Simulation summary

Within r2SCAN, CaMgAu2Ga2 (space group P-3m1) (remark: metallic, and in good metals electrons carry most of the heat) is found to have a B/G of 2.23, a longitudinal acoustic velocity of 3.75 km s⁻¹, a shear-wave speed cs of 1.99 km s⁻¹, an average speed of sound of 2.22 km s⁻¹, a TD of 244 K and a lower limit of lattice thermal conductivity of 0.58 W/mK.